DFT results

dissociative ionization of gas-phase Sn(O)H by electron impact to give SnH⁺ + O + 2e⁻ by B2GP-PLYP-D3(BJ)//ωB97X-D3(BJ) (remark: not checked against measurements) -> 0 K thermochemical threshold energy 10.68 eV
decomposition of Al(N(CH3)2)2Br* to Al(N(CH3)2)Br* and N(CH3)2* on the Al/Sc-terminated (111) surface of Al3Sc by RPBE//rev-vdW-DF2 (remark: this method puts whole depositions too far uphill) -> ΔE of reaction with adsorbates at infinite separation -0.04 eV
a-Al2O3 slab with 7.2 surface OH per nm², H2O adsorbed on a full inhibitor layer of butylphosphonic acid (bound by BuPO3H2 + OH* → PC4H10O3* + H2O; 5.4 per nm²), surface cell area 1.11 nm² by transition-state theory on HSE06-D3(BJ)//r²SCAN+rVV10 (remark: r2SCAN+rVV10 missed its lab check on layers' densities and losses; one patch of a glass that a learned potential made; the reference surface relaxed to a lower form; the slab has a lower form) -> Arrhenius activation energy of molecular desorption at 250 °C 0.29 eV, log10[k_des,mol (s⁻¹)] at 150 °C 12.3, log10[k_des,mol (s⁻¹)] at 250 °C 13.0
β-Si3N4(0001) with 6.0 F and 6.0 NH per nm², F atom (bonded to Si of the surface) of reacted F2 (split into F (on N) and F (on Si)), adsorbed at a surface density of 0.67 × 10¹⁴ per cm² by PBEsol ΔSCF on r²SCAN+rVV10 geometries (remark: not checked against measurements; other products may be lower) -> F 1s core-electron binding energy shift (ΔCEBE) relative to F bound to F in an isolated F2 molecule -5.48 eV